hybrid DFT (HSE06) run on CaClInS (R3m) finished: calculated E_gap = 2.9 eV
DFT (PBEsol) run on CuLaS3Sn (P2_1/m), (001)-plane biaxial strain: +2% finished: calculated E_gap = 1.2 eV
HISS run on B2CuFeSr (I-4m2) finished: calculated E_gap = 0.0 eV
DFT (r2SCAN) run on CdKLiO2 (P3m1) finished: calculated E_gap = 1.7 eV
hybrid DFT (HSE06) run on Al5RhZr (P4/mmm) finished: calculated E_gap = 0.0 eV
hybrid DFT (HSE06) run on ordered WS0.25Te1.75 (P3m1) (remark: doubtful) finished: calculated E_gap = 0.4 eV
hybrid DFT (HSE06) run on Ba2S2Se2Zr (I4/mmm) finished: calculated E_gap = 1.2 eV
hybrid DFT (HSE06) run on rock-salt tantalum carbide (Fm-3m), (110)-plane biaxial strain: -1.6% finished: calculated E_gap = 0.0 eV
r2SCAN0 run on In6P2AsSb3 (P3m1) finished: calculated E_gap = 0.4 eV
HSE12s run on MgYFe4 (F-43m) finished: calculated E_gap = 0.0 eV
hybrid DFT (HSE06) run on ordered In0.625Ga0.375Sb (I-4m2) finished: calculated E_gap = 0.3 eV
DFT (PBEsol) run on S2SeSr3 (P-3m1), fixed Ba3S2Se cell finished: calculated E_gap = 2.4 eV
r2SCAN+SOC run on CaGaSiZn2 (I-4m2) finished: calculated E_gap = 0.0 eV
r2SCAN50 run on ordered CdS0.2Te0.8 (I-4m2) finished: calculated E_gap = 3.7 eV
rVV10 run on rhombohedral La2MnNiO6 (R-3) finished: calculated E_gap = 0.6 eV [experiment: La2MnNiO6 (phase not stated): band gap = 1.08 eV (direct)]
HISS+SOC run on BeSe2Te2Zn3 (Pmm2), under 1.5 GPa finished: calculated E_gap = 2.6 eV
hybrid DFT (HSE06) run on CdGaZr4 (I422) finished: calculated E_gap = 0.0 eV
CAM-B3LYP run on CuN2P (I-42d) finished: calculated E_gap = 6.6 eV
DFT (PBEsol) run on zinc metagermanate (Amm2), +2% [010] uniaxial strain finished: calculated E_gap = 1.4 eV
HSE12s run on Ag2AuLu3Pd6 (C2/m) finished: calculated E_gap = 0.0 eV
mBJ run on ordered Mg0.5Zn0.5S (P-4m2), (001)-plane biaxial strain: +2% finished: calculated E_gap = 4.1 eV
DFT (LDA) run on Ba2S4Sn (P2_1/m) finished: calculated E_gap = 2.0 eV
hybrid DFT (HSE06) run on Ca3Ga2Sb4 (C2/c) finished: calculated E_gap = 0.3 eV
hybrid DFT (HSE06) run on CHf2N2Nb (Imm2) finished: calculated E_gap = 0.0 eV